Formula & Space group & Theory & Shortest Cl–X distance (X in the first shell) [Å] & Longest Cl–neighbour distance in the first coordination sphere [Å] \\
\hline
AgSbCl4 & C2/m & PBE+D3(BJ) & 2.638 & 2.924 \\
VBrCl & Cm & PBE+D3(BJ) & 2.475 & 2.480 \\
BaHfGe$_2$Cl & Cc, #9 & r2SCAN & 2.631 & 2.633 \\
Cs2Cu2Cl3Br3 & Cm & PBEsol & 2.277 & 2.511 \\
Mg$_2$Cd$_2$P$_2$BrCl & C2, #5 & PBE & 2.442 & 2.442 \\